PBEsol gives Si on the Mo site at the coincidence interface between tetragonal MoSi2(110) and Ti-terminated TiN(111) (one antisite atom per 0.71 nm², matched at 4:9 surface cells, rotated by 0.1°, TiN strained by 0.9% and 0.6%) (remark: the same calculation in r2SCAN missed its lab check; an idealized interface, with no sites tried inside the TiN; the conductor would break within itself first) a Rice–Wang ΔW per antisite atom segregated to the TiN fracture surface (negative if embrittling) of -0.37 eV. RPBE gives MoSi2 (C11b), (112)[1-10] symmetric tilt GB, Mo on Si site (one antisite atom per 0.82 nm²) (remark: not checked against measurements) a Rice-Wang change in reversible work of separation per antisite atom (negative if embrittling), antisite atom at its energetically preferred site on either cleaved surface of 0.18 eV. RPBE gives Ir substituting for Al at the Σ5 (310)[001] symmetric tilt grain boundary in CsCl-type IrAl (one antisite atom per 0.85 nm²) (remark: not checked against measurements) a Rice-Wang change in reversible work of separation per antisite atom (negative if embrittling), antisite atom at its energetically preferred site on either cleaved surface of 0.95 eV. r2SCAN gives Si on the W site at the coincidence interface between tetragonal WSi2(110) and Ti-terminated TiN(111) (one antisite atom per 0.71 nm², matched at 4:9 surface cells, rotated by 0.2°, TiN strained by 1.2% and 0.4%) (remark: this method missed its lab check; an idealized interface, with no sites tried inside the TiN; the conductor would break within itself first) a Rice–Wang ΔW per antisite atom segregated to the TiN fracture surface (negative if embrittling) of -0.63 eV and an antisite-induced change in the work of separation per area, TiN fracture surface of -0.14 J/m^2. PBEsol predicts that Si substituting for Mo at the coincidence interface of tetragonal MoSi2(110) with bcc Ta(110) (one antisite atom per 1.06 nm², matched at 3:7 surface cells, rotated by 24.7°, Ta strained by 1.4% and -3.1%) (remark: the same calculation in r2SCAN missed its lab check; an idealized interface, with no sites tried inside the Ta; the conductor would break within itself first) has a Rice–Wang ΔW per antisite atom segregated to the MoSi2 fracture surface (negative if embrittling) of -1.40 eV. PBEsol gives Co substituting for Si at the B20 CoSi(001)/O-terminated α-quartz SiO2(0001) coincidence interface (one antisite atom per 1.54 nm², matched at 8:7 surface cells, rotated by 0°, SiO2 strained by 2.9% and 1.8%) (remark: the same calculation in r2SCAN missed its lab check; an idealized interface, with no sites tried inside the SiO2; the partner has distorted; the host has moments that may be an artifact; the interface was relaxed in a higher electronic state; the conductor would break within itself first; the fracture surfaces are metastable; the bare oxygen-rich face may have a lower form) a Rice–Wang ΔW per antisite atom segregated to the CoSi fracture surface (negative if embrittling) of -0.89 eV. r2SCAN predicts that the Si_Ni substitutional defect at the (111) twin boundary in MnP-type NiSi (one antisite atom per 1.14 nm²) (remark: not checked against measurements; the cut leaves faces that lie above the crystal's plain ones) has a segregation energy at the free surface minus that at the interface per antisite atom (both negative if bound), with the antisite atom in its as-cleaved surface site of -0.74 eV, a change in the work of separation per area (antisite atom left where the cleavage finds it) of -0.10 J/m² and a free-surface segregation energy from a substitutional site in bulk NiSi (negative if bound) (antisite atom left where the cleavage finds it) of -2.05 eV. PBEsol gives Si substituting for Co at the coincidence interface of Si-terminated CoSi2(111) with N-terminated WC-type TaN(0001) (one antisite atom per 0.86 nm², matched at 7:12 surface cells, rotated by 10.9°, TaN strained by -2.2% and -2.2%) (remark: the same calculation in r2SCAN missed its lab check; an idealized interface, with no sites tried inside the TaN; a lower structure may exist; the clean interface may be only metastable; the conductor would break within itself first; the fracture surfaces are metastable) a Rice–Wang ΔW per antisite atom segregated to the TaN fracture surface (negative if embrittling) of -1.16 eV. PBEsol predicts that Ti substituting for Si at the coherent interface of C54 TiSi2(001) with O-terminated α-quartz SiO2(0001) (one antisite atom per 0.59 nm², matched at 1:1 surface cells, rotated by 0.1°, SiO2 strained by -2.9% and -3.4%, with a the shortest axis and c the longest) (remark: the same calculation in r2SCAN missed its lab check; an idealized interface, with no sites tried inside the SiO2; the conductor would break within itself first; the fracture surfaces are metastable; the bare oxygen-rich face may have a lower form) has a Rice–Wang ΔW per antisite atom segregated to the TiSi2 fracture surface (negative if embrittling) of 1.19 eV. RPBE gives Al substituting for Sc at the coincidence interface of Al3Sc(111) with Ta-terminated WC-type TaN(0001) (one antisite atom per 0.87 nm², matched at 1:4 surface cells, rotated by 0°, TaN strained by -1.6% and -1.6%) (remark: the same calculation in r2SCAN missed its lab check; an idealized interface, with no sites tried inside the TaN; the conductor would break within itself first) a Rice–Wang ΔW per antisite atom segregated to the Al3Sc fracture surface (negative if embrittling) of 0.06 eV. PBEsol gives Sc substituting for Al at the Σ3 (112)[1-10] symmetric tilt grain boundary in L1_2 Al3Sc (one antisite atom per 1.64 nm²) (remark: not checked against measurements; the cut leaves faces that lie above the crystal's plain ones) a segregation energy at the free surface minus that at the interface per antisite atom (both negative if bound), with the antisite atom in its as-cleaved surface site of 1.18 eV. PBEsol predicts that Cu substituting for Al at the metastable form of the coincidence interface of Al-terminated θ-CuAl2(001) with Ta-terminated WC-type TaN(0001) (one antisite atom per 1.08 nm², matched at 3:15 surface cells, rotated by 15°, TaN strained by 0.1% and -3.7%) (remark: the same calculation in r2SCAN missed its lab check; an idealized interface, with no sites tried inside the TaN; the clean interface may be only metastable; the conductor would break within itself first; the fracture surfaces are metastable) has a Rice–Wang ΔW per antisite atom segregated to the CuAl2 fracture surface (negative if embrittling) of -0.78 eV. PBEsol gives substitutional Al on the Ru site at the RuAl(110)/Ti(0001) coincidence interface (one antisite atom per 1.26 nm², matched at 10:18 surface cells, rotated by 5.3°, Ti strained by -2.2% and -4.2%) (remark: the same calculation in r2SCAN missed its lab check; an idealized interface, with no sites tried inside the Ti; a lower structure may exist; a lower, rearranged form isn't counted; the conductor would break within itself first) a Rice–Wang ΔW per antisite atom segregated to the RuAl fracture surface (negative if embrittling) of -1.33 eV. RPBE gives Co substituting for Si at the Σ9 (221)[1-10] symmetric tilt grain boundary in fluorite CoSi2 (one antisite atom per 1.27 nm²) (remark: not checked against measurements; a lower, rearranged form isn't counted) a Rice-Wang change in reversible work of separation per antisite atom (negative if embrittling), antisite atom at its energetically preferred site on either cleaved surface of -0.18 eV. RPBE predicts that Al substituting for Ir at the metastable form of the coincidence interface of IrAl(110) with O-terminated α-quartz SiO2(0001) (one antisite atom per 1.27 nm², matched at 10:6 surface cells, rotated by 0°, SiO2 strained by 1.4% and -0.6%) (remark: the same calculation in r2SCAN missed its lab check; an idealized interface, with no sites tried inside the SiO2; the partner has distorted; the clean interface may be only metastable; the conductor would break within itself first; the fracture surfaces are metastable; the bare oxygen-rich face may have a lower form) has a Rice–Wang ΔW per antisite atom segregated to the IrAl fracture surface (negative if embrittling) of 0.90 eV. RPBE predicts that aluminum atom replacing nickel at the Σ3 [1-10](112) symmetric tilt grain boundary in NiAl of CsCl type (one antisite atom per 0.80 nm²) (remark: not checked against measurements) has a Rice-Wang change in reversible work of separation per antisite atom (negative if embrittling), antisite atom at its energetically preferred site on either cleaved surface of -0.95 eV. RPBE gives Co substituting for Si at the coincidence interface of B20 CoSi(001) with Ti(0001) (one antisite atom per 1.15 nm², matched at 6:15 surface cells, rotated by 0°, Ti strained by 3.4% and -0.5%) (remark: the same calculation in r2SCAN missed its lab check; an idealized interface, with no sites tried inside the Ti; the partner has distorted; a lower structure may exist; the interface was relaxed in a higher electronic state; the conductor would break within itself first) a change in work of separation per antisite atom (Rice–Wang), antisite on the Ti fracture surface, negative for embrittlement of 1.14 eV. PBEsol gives Rh substituting for Al at the coincidence interface of RhAl(110) with O-terminated α-quartz SiO2(0001) (one antisite atom per 1.25 nm², matched at 10:6 surface cells, rotated by 0°, SiO2 strained by 0.9% and -1.1%) (remark: the same calculation in r2SCAN missed its lab check; an idealized interface, with no sites tried inside the SiO2; the partner has distorted; the conductor would break within itself first; the fracture surfaces are metastable; the bare oxygen-rich face may have a lower form) a Rice–Wang ΔW per antisite atom segregated to the RhAl fracture surface (negative if embrittling) of -1.68 eV. PBEsol predicts that substitutional Al on the Sc site at the Al3Sc(111)/Ru(0001) coincidence interface (one antisite atom per 0.87 nm², matched at 3:13 surface cells, rotated by 16.1°, Ru strained by 2.7% and 2.7%) (remark: the same calculation in r2SCAN missed its lab check; an idealized interface, with no sites tried inside the Ru; the conductor would break within itself first) has a change in work of separation per antisite atom (Rice–Wang), antisite on the Ru fracture surface, negative for embrittlement of 0.73 eV. r2SCAN predicts that Si substituting for Ti at the coincidence interface of C54 TiSi2(001) with Ta-terminated WC-type TaN(0001) (one antisite atom per 1.38 nm², matched at 7:19 surface cells, rotated by 4.2°, TaN strained by -1.2% and -1.8%, with a the shortest axis and c the longest) (remark: this method missed its lab check; an idealized interface, with no sites tried inside the TaN; the host has moments that may be an artifact; the conductor would break within itself first) has a Rice–Wang ΔW per antisite atom segregated to the TaN fracture surface (negative if embrittling) of -0.73 eV and an antisite-induced change in the work of separation per area, TaN fracture surface of -0.08 J/m^2. PBEsol predicts that Al substituting for Ni at the coincidence interface of NiAl(110) with bcc Ta(110) (one antisite atom per 0.70 nm², matched at 2:3 surface cells, rotated by 0°, Ta strained by 0.1% and 0.1%) (remark: the same calculation in r2SCAN missed its lab check; an idealized interface, with no sites tried inside the Ta; the conductor would break within itself first) has a Rice–Wang ΔW per antisite atom segregated to the NiAl fracture surface (negative if embrittling) of -0.69 eV. PBEsol gives Si substituting for Mo at the tetragonal MoSi2(110)/N-terminated WC-type TaN(0001) coincidence interface (one antisite atom per 0.71 nm², matched at 4:9 surface cells, rotated by 0.1°, TaN strained by 2.8% and 2.5%) (remark: the same calculation in r2SCAN missed its lab check; an idealized interface, with no sites tried inside the TaN; the fracture surfaces are metastable) a Rice–Wang ΔW per antisite atom segregated to the TaN fracture surface (negative if embrittling) of -2.60 eV. PBEsol predicts that Si substituting for Ni at the coincidence interface of Pnma NiSi(010) with Ta-terminated WC-type TaN(0001) (one antisite atom per 1.42 nm², matched at 5:19 surface cells, rotated by 7.4°, TaN strained by 3.5% and -3%) (remark: the same calculation in r2SCAN missed its lab check; an idealized interface, with no sites tried inside the TaN; a lower, rearranged form on a fracture surface isn't counted; the conductor would break within itself first) has a Rice–Wang ΔW per antisite atom segregated to the TaN fracture surface (negative if embrittling) of 0.22 eV. PBEsol gives Ti substituting for Si at the coincidence interface of C54 TiSi2(001) with bcc Ta(110) (one antisite atom per 1.18 nm², matched at 6:15 surface cells, rotated by 10.7°, Ta strained by 1.6% and 0.2%, with a the shortest axis and c the longest) (remark: the same calculation in r2SCAN missed its lab check; an idealized interface, with no sites tried inside the Ta; the conductor would break within itself first) a Rice–Wang ΔW per antisite atom segregated to the TiSi2 fracture surface (negative if embrittling) of 0.13 eV.